Calculations on monoclinic CdPbSe4Sn2 (space group C2/m, No. 12) with PET-OMat-S (machine-learned potential) yield a bulk modulus of 46 GPa.
With SevenNet-0 (machine-learned potential), we obtain for orthorhombic Si2Ta (space group Fddd, No. 70) a lowest optical phonon at the zone centre (negative if imaginary) of 94.61 cm⁻¹.
With PBEsol+D3(BJ), we obtain for rhombohedral Cd3MgSe7Zn3 (space group R3m, No. 160) a hole mass (harmonic mean over directions) of 0.250 m_e.
With AM05+U, we obtain for Zn3HgSe4 (space group Cm) a hole mass (harmonic mean over directions) of 0.203 m_e.
Calculations on tetragonal AsAu (space group I4/mmm, No. 139) (using the AuSb cell parameters) with HSEsol yield a density of states within about 0.2 eV of the Fermi level of 0.330 states/eV per atom and a mean Fermi velocity of 10.12 10⁵ m/s.
Calculations on cubic AuLaYZn (space group F-43m, No. 216) with HSE06 yield a density of states within about 0.2 eV of the Fermi level of 0.609 states/eV per atom and a mean Fermi velocity of 5.118 10⁵ m/s.
With r2SCAN, we obtain for HfPtSSe3 (space group Pm) a hole mass (harmonic mean over directions) of 0.554 m_e.
With DD-RSH-CAM, we obtain for tetragonal Cl4O2Rb2Ru (space group I4/mmm, No. 139) a calculated smallest direct gap of 5.258 eV.
With PBEsol, we obtain for rhombohedral As2Y3 (space group R-3m, No. 166) a lowest optical phonon at the zone centre (negative if imaginary) of 79.15 cm⁻¹.
Calculations on BaAl4Ge2Si (space group P4/mmm) with PBEsol+D3(BJ) (remark: doubtful: it includes the strain energy of another functional's geometry) yield a formation energy of -0.19 eV per atom.
With r2SCAN, we obtain for triclinic AlGaHgSe3Te (space group P1, No. 1) a density of 5.628 g/cm³, a mean distance to the nearest neighbour of 2.481 Å, a lattice constant a of 5.891 Å, a lattice constant b of 5.962 Å, a lattice constant c of 6.859 Å and a mean distance from Te to its 3 nearest neighbours of 2.676 Å.
Calculations on tetragonal BCu2InSe4 (space group I-4, No. 82) with PBEsol yield a hole mass (harmonic mean over directions) of 0.187 m_e, a shear modulus (Hill average) of 31.50 GPa, a Young's modulus (Hill average) of 83.28 GPa, an elastic constant C11 of 105.1 GPa and an elastic constant C12 of 61.23 GPa.
Calculations on hexagonal AgGaHf4N2 (space group P-6m2, No. 187) with PBEsol yield a volume of 15.4 Å³ per atom.
With TM, we obtain for cubic Co2ZnZr (space group Fm-3m, No. 225) a formation energy of -0.28 eV per atom.
With SOGGA, we obtain for orthorhombic CGe2Pb5 (space group Pmm2, No. 25) a volume of 25.4 Å³ per atom.
With r2SCAN, we obtain for PbRuTeO6 (space group P312) a volume of 14.3 Å³ per atom.